DFT results

## Cl-passivated Ge(111), reaction SiH4(g) + Cl* → H* + SiH3Cl(g) (exchange with a surface group; the two bonds swap partners) at a surface Ge atom, surface supercell of 1.25 nm²
transition-state theory on HSE06-D3(BJ)//r²SCAN+rVV10 with a CCSD(T) cluster correction results
remark: not checked against measurements
log10 r (r in s⁻¹ per free site), from the gas phase at 1 Torr and 300 °C: -14.0
log10 r (r in s⁻¹ per free site), from the gas phase at 1 Torr and 400 °C: -11.5
log10 r (r in s⁻¹ per free site), from the gas phase at 1 Torr and 500 °C: -9.6

## gaseous Fe(iPr-amd)3, iPr-amd: N,N'-diisopropylacetamidinato
r²SCAN-D4//PBE0-D3(BJ) results
remark: a ground state's spin is unsure
energy of the doublet relative to the sextet: 14.6 kJ/mol
energy of the quartet relative to the sextet: 51.8 kJ/mol

## single Rh adatom at an A-type step on Rh(111) with Ta in every other edge site
DFT-PBEsol results
remark: the same calculation in r2SCAN+rVV10 missed its lab check on metal adatoms; the added element's arrangement is assumed
E_ads at the step foot (vs. free atom, negative = bound): -6.652 eV

## HF + Zr(OH)3(OSi(OH)3) → Si(OH)4 + ZrF(OH)3 (in water), solutes in molecular (undissociated) form, 1 M in pure water, implicit solvation only
ωB97M-V/C-PCM//B3LYP-D4 results
remark: checked against only a few measurements
ΔG_rxn at 25 °C: -37.5 kJ mol⁻¹

## fluorite-type CoSi2, complex formed by cobalt-site platinum and a missing cobalt atom, most stable configuration on the diffusion path
DFT-PBEsol results
remark: a rival form or path lies close; not checked against measurements
algebraically smallest eigenvalue of Pij, the elastic dipole tensor (positive if the crystal expands): 4.5 eV
intermediate principal elastic dipole component (sign convention: positive = expansive): 5.2 eV
elastic dipole tensor, max. principal value (> 0 for expansion): 5.4 eV

## gas-phase ion-pair formation e⁻ + GaMeBr2 → GaBr2⁻ + CH3⁺ + e⁻
ωB97M-V//ωB97X-D3(BJ) results
remark: not checked against measurements
0 K thermochemical threshold energy: 9.68 eV

## the gas-phase dissociative electron attachment e⁻ + AsOBr3 → AsBr3 + O⁻
r²SCAN-D4//ωB97X-D3(BJ) results
remark: not checked against measurements
0 K thermochemical threshold energy: 1.64 eV

## Sn-doped InGaZnO4 (R3m, 6.25% of Ga sites, 7.7×10²⁰ cm⁻³), Ga and Zn on separate crystal planes, periodically arranged neutral dopants, cell fixed to the undoped r2SCAN one, spin-orbit interaction omitted
TASK on r²SCAN geometries results
remark: the same calculation in HSE06 missed its lab check
computed shift in bandgap energy from the undoped to the doped crystal (host-like band edges): -0.151 eV

## benzaldehyde adsorbed on amorphous SiO2 with 4.1 OH per nm², adsorbed without dissociation, 0.69/nm²
ωB97M-V//r²SCAN+rVV10 results
remark: the same calculation in r2SCAN+rVV10 missed its lab check; one small patch, and a learned potential made the glass; the surface is metastable, as it has a lower form; at best metastable, as a reacted form is lower in r2SCAN+rVV10
adsorption energy, defined as E(adsorbate/surface) − E(surface) − E(free adsorbate): -1.32 eV

## antipolar orthorhombic (Pbca) ZrO2 with Sr on 3.12% of the cation sites and compensating vacancies on 1.56% of the O sites, clamped to the polar phase's (111) plane at +1% biaxial strain, in its own lowest orientation, one quasi-random Zr31SrO63 cell
r²SCAN+rVV10 results
remark: not checked against measurements
energy difference from the polar Pca2_1 film, E − E_film(Pca2_1): -7.2 meV per formula unit

## amorphous Al2O3 between TiN(001) electrodes with 5.2 more O per nm², Ti atom (bonded to 1 H at 1.98 Å and 5 N at 2.02 to 2.17 Å; bonded to the added H; in the electrode's outer plane) at H on O's site (1.8 Å into the amorphous Al2O3 from the electrode's outer plane) in a stack
r²SCAN ΔSCF results
remark: atoms' shifts narrowly missed their lab check; one small model of the interface; the stack has a lower, rebuilt form
EB(Ti 2p, with defect) − EB(Ti 2p, same atom without defect): -0.48 eV

## C in Fd-3m, H on C's site
DFT-r2SCAN results
remark: the spin is unsure
local magnetic moment on the H atom in charge state -2, within its PAW sphere: 0.00 Bohr magnetons

## Si at the coincidence interface of Ru(0001) with Al-terminated α-Al2O3(0001), 1 solute per 0.76 nm², 3:1 surface unit cell match, twist angle 30°, Al2O3 strain -1.6% and -1.6%
RPBE results
remark: the same calculation in r2SCAN missed its lab check; an idealized interface, with no sites tried inside the Al2O3; the cell's two interfaces act on each other across the thin layer
Rice-Wang ΔW_sep per solute, solute retained on the cleaved Ru surface (< 0 embrittling): -0.46 eV

## clean (100) surface of Si0.5Ge0.5 with a p(2×2) arrangement of buckled dimers, one impact of a neutral 25 eV Ar atom, incident along the normal, aimed at a point 0.1 Å from the highest atom, which is Ge, on a line that passes 0.09 Å from Ge at the top and 1.84 Å from Ge 1.7 Å below the top, slab at 0 K, at the moment of the greatest force on the projectile
r²SCAN molecular dynamics results
remark: one trajectory, not a mean
F_net on the projectile: 56.7 eV/Å
projectile–Ge nearest-neighbor distance: 1.49 Å
projectile depth coordinate measured from the host's highest atom (positive into the solid): -1.34 Å
E_kin,proj: 4.02 eV

## InGaZnO4 in P2/m, oxygen-site selenium, Ga and Zn ordered in rows, charge +3, spin 1/2, on the O site with 1 Ga and 3 In at a mean 2.15 Å, about C1 symmetry, nucleus: Ga with 4 O at 1.81 to 1.93 Å and 1 Se at 2.63 Å, 2.63 Å from the atom with the most spin
PBEsol on HSE06 geometries results
remark: this charge is never the stable one; the sign means little, as η is near 1
⁶⁹Ga quadrupolar coupling constant CQ: 29.8 MHz

## polar orthorhombic (Pca21) ZrO2 with Sc on 12.5% of the cation sites and Ta on 12.5% of the cation sites, stress-free boundary conditions, one quasirandom Zr24Sc4Ta4O64 simulation cell, whole-cell polarization switching that swaps polar and spacer layers
r²SCAN+rVV10 results
remark: another path to the same state is lower
VTS per cation: 35.48 Å³
computed E_gap (at the transition state): 4.5 eV

## the gas-phase dissociative electron attachment e⁻ + FeCpCl(CO)2 → FeCp(CO)2⁻ + Cl
B2GP-PLYP-D3(BJ)//ωB97X-D3(BJ) results
remark: not checked against measurements; the double hybrid and the other functionals disagree
0 K thermochemical threshold energy: 0.05 eV

## Si2N2O in Cmc21, F on O's site next to interstitial H, charge -1, spin 1/2, about Cs symmetry, nucleus: O with 2 Si at 1.63 Å, 3.66 Å from the atom with the most spin
r²SCAN on HSE06 geometries results
remark: this charge is never the stable one
eQV_zz/h at the ¹⁷O nucleus: -4.84 MHz
∫(ρ↑ − ρ↓) dV over the atom's Voronoi cell: 0.009 electrons

## thermal ALD of Ru on Ru(10-15) from Ru(tmm)(CO)3, then O2, then H2, doses: 10 Pa for 2 s then 100 Pa for 10 s then 100 Pa for 10 s, with 5 s purges, tmm: trimethylenemethane
a mean-field microkinetic model on r²SCAN+rVV10//rev-vdW-DF2 (worse than guessing on published processes) results
remark: this model missed its lab check; every site acts as a step edge in the model; the precursor already loosens a ligand as it lands; the model has no sink for the precursor's carbon, so any that stays limits growth; self-limited growth
net growth per cycle (GPC) of Ru at 200 °C: 4.4 atoms/nm²
net growth per cycle (GPC) of Ru at 300 °C: 4.6 atoms/nm²
net growth per cycle (GPC) of Ru at 400 °C: 4.6 atoms/nm²

## La,Gd-codoped polar orthorhombic (Pca2_1) ZrO2 with La on 6.25% and Gd on 6.25% of the cation sites and compensating vacancies on 3.12% of the O sites, zero external stress, one Zr28La2Gd2O62 SQS supercell, one domain, index 1 for the long axis and 3 for the polar axis, pointing along P relative to fluorite
DFT-PBEsol results
remark: not checked against measurements; the polar phase is strongly distorted; uncertain, as one strain is very soft
piezoelectric tensor component d31: 17.9 pm/V
piezoelectric tensor component d32: -8.6 pm/V
piezoelectric tensor component d15: 13.2 pm/V
piezoelectric tensor component d24: 30.3 pm/V

## hydrogenated silicon nitride glass (SiN:H, H atomic fraction 20%) represented by Si44N62H26, one triplet O2 molecule, site of lowest insertion energy in one supercell, nearest atom of the unperturbed glass 2.2 Å from its center, tightest contact O–H 2.39 Å
r²SCAN+rVV10 results
remark: not checked against measurements; the glass is a bond-switching model; the search can miss sites where the gas takes an electron or reacts
dissolution energy (referenced to the free gas, negative if favorable): -0.07 eV
change in zero-point energy on dissolution: 0.03 eV

## polar orthorhombic (Pca21) HfO2 with Ni on 9.38% of the cation sites and compensating vacancies on 4.69% of the O sites, unstressed, one Hf29Ni3O61 SQS, +P to −P along the lowest unconstrained path located, 32 f.u. switched
DFT (LDA) results
remark: not checked against measurements; its saddle is one of uniform reversal
ΔEsw (switching barrier): 28.6 meV per formula unit

## a free-standing (111) film of 5 cation layers cut from polar orthorhombic (Pca21) HfO2, polar axis c, with 4 × (O replaced by 2 F) on each face per 45 Å² cell
r²SCAN+rVV10 results
remark: not checked against measurements
average bond length of 3-fold coordinated O at the negative polar surface: 2.09 Å
⟨q_Bader⟩ of O bound to 3 cations at the P− face: -1.30 e

## reaction SiN(CH3)2* → N(CH3)2* + Si* on Si-terminated tetragonal MoSi2(112)
RPBE//rev-vdW-DF2 results
remark: not checked against measurements
reaction energy for separately adsorbed reactants and products: -0.66 eV

## tetragonal (P42/nmc) HfO2 co-doped with La on 3.12% and Gd on 3.12% of the cation sites, with compensating vacancies on 1.56% of the O sites, σ = 0, single SQS configuration, Hf30LaGdO63
r²SCAN+rVV10 results
remark: not checked against measurements; the tetragonal cell is distorted, and is tetragonal only on average
Hill bulk modulus, BH: 153 GPa
shear modulus G (VRH): 43 GPa

## clean NiAl(110) surface, surface Al atom (bonded to 6 Ni and 2 Al, and to N of the adsorbate; 0.3 Å above the adsorbate-free surface's top heavy atom; one of 2 alike) beside intact adsorbed SiMe2(NMe2)2, coverage 1.08 × 10¹⁴ cm⁻²
PBEsol ΔSCF on r²SCAN+rVV10 geometries results
remark: its lab check passed, but had no case like this
ΔEB(Al 2p3/2) relative to the substrate line: 0.28 eV

## an O vacancy with added 2 Cl near the interface of amorphous SiO2 on amorphous InGaZnO4, 0.8 Å into the amorphous InGaZnO4 from interface 1
DFT-HSE06 results
remark: one site in one model; its depth differs with its charge
net spin magnetic moment in charge state +2: 0.00 Bohr magnetons

## a-Al2O3 (7.2 OH/nm²), surface Al atom (bonded to 4 O, and to O of the adsorbate; 3.2 Å below the adsorbate-free surface's top heavy atom; one of 2 alike) beside reacted MeCHO (bonded to the surface, from which H2O came loose), coverage 0.90 × 10¹⁴ cm⁻²
r²SCAN on r²SCAN+rVV10 geometries results
remark: one small patch, and a learned potential made the glass; the surface is metastable, as it has a lower form; other products may be lower
initial-state Bader charge of Al (no core hole): 2.49 e
Bader charge on Al in the core-hole state, including the charge of the hole: 2.93 e
initial-state Al 2p3/2 CLS range over like atoms (max − min): 0.16 eV

## the gas-phase dissociation 4-CF3C6H4NH2 → C7H5F3N (SMILES [NH]c1ccc(C(F)(F)F)cc1) + H, parent molecule: 4-(trifluoromethyl)aniline
PBE0-D3(BJ)//ωB97X-D3(BJ) results
remark: not checked against measurements
0 K bond dissociation energy: 3.88 eV

## an N dangling bond (backed by two Si) near the interface of Si2N2O on Si(001), 4.6 Å into the amorphous Si2N2O from interface 1, total charge 0, reaction: N-H → bare N + H on a nearby anion
HISS results
remark: one path at one site in one model; not checked against measurements
forward activation energy: 3.02 eV
activation energy of the reverse reaction: 0.97 eV
ΔE_rxn: 2.06 eV

## gaseous Hf(NH2)⁺, singlet, cation of: amidohafnium
ωB97M-V//ωB97X-D3(BJ) results
remark: spin-contaminated
relative electronic energy of the triplet (singlet = 0): 0.55 eV

## CH3O* → HCHO* + H* on Pt(111)
r²SCAN+rVV10//rev-vdW-DF2 results
remark: the same calculation in rev-vdW-DF2 missed its lab check
forward barrier Ea,fwd, referenced to the adsorbed reactant: 0.35 eV